Simulation summary

HSE06 hybrid DFT gives trivalent Si center back-bonded to two N atoms and one O atom near the Si(001)/Si₂N₂O interface (3.4 Å into the amorphous Si2N2O from interface 2, total charge 0, reaction: Si• + H2O → Si-OH + H) (remark: one path at one site in one model; the bonds that change differ from those named; the released atom ends up bonded, not free; not checked against measurements) an energy of the transition state relative to the neutral dangling bond alone and H2O in the gas of 1.56 eV.

r²SCAN+rVV10 gives a Si dangling bond (backed by three Si) near the interface of Al2O3 on Si(001) (0.9 Å into the Si from interface 1, the upper (001) face of Si against Al2O3, total charge 0, reaction: Si• + H2O → Si-OH + H) (remark: one path at one site in one model; the bonds that change differ from those named; the released atom ends up bonded, not free; not checked against measurements) an energy of the transition state relative to the neutral dangling bond alone and H2O in the gas of -0.08 eV and an energy of the final state relative to the neutral dangling bond alone and H2O in the gas of -2.04 eV.

RPBE predicts that germanium dangling bond with two Ge neighbors and one O neighbor, near the interface between Ge(001) and GeO₂ (0.9 Å into the Ge from interface 1, total charge 0, reaction: Ge• + H2O → Ge-OH + H) (remark: one path at one site in one model; the released atom ends up bonded, not free; an end point may not be fully relaxed; more than one step, with one saddle converged; not checked against measurements) has an energy of the transition state relative to the neutral dangling bond alone and H2O in the gas of 2.29 eV.

HSE06 hybrid DFT predicts that Si dangling bond back-bonded to two Si and one O near the interface of the HfO₂/SiO₂/Si(001) stack (0.6 Å into the Si from interface 1, the upper (001) face of Si against SiO2, total charge 0, reaction: Si• + H2O → Si-OH + H) (remark: one path at one site in one model; the released atom ends up bonded, not free; an end point may not be fully relaxed; not checked against measurements) has an energy of the transition state relative to the neutral dangling bond alone and H2O in the gas of 0.62 eV.

LC-ωPBE predicts that a Si₂Ge≡Si• centre near the HfO₂/SiO₂/Si₀.₇₅Ge₀.₂₅(001) interface, Si₀.₇₅Ge₀.₂₅ pseudomorphically strained to Si (0.4 Å into the Si0.75Ge0.25 from interface 1, the upper (001) face of Si0.75Ge0.25 against SiO2, total charge 0, reaction: Si• + H2O → Si-OH + H) (remark: one path at one site in one model; the released atom ends up bonded, not free; not checked against measurements) has an energy of the transition state relative to the neutral dangling bond alone and H2O in the gas of 1.12 eV.

r²SCAN+rVV10 predicts that a Si dangling bond (backed by two C and one N) near the interface of nitrided SiO2 on 4H-SiC(11-20) (0.6 Å into the 4H-SiC from interface 1, total charge 0, reaction: Si• + H2O → Si-OH + H) (remark: one path at one site in one model; an end point may not be fully relaxed; more than one step, with one saddle converged; not checked against measurements) has an energy of the transition state relative to the neutral dangling bond alone and H2O in the gas of 0.64 eV.